{"formula": "AgCu₂Sn intermetallic", "sg": "P2₁/m", "case": "point defect Fe_Cu (next to 2 Ag, 6 Cu and 4 Sn), x_Fe = 25%", "xc": "DFT (LDA)", "electronic density of states near the Fermi level (within about 0.4 eV) [states/eV per atom]": 0.573, "spin polarization ratio near the Fermi energy [%]": -43.16, "total spin magnetic moment of the cell [μ_B]": 2.073, "largest local magnetic moment (spin contribution) [μ_B]": 1.971}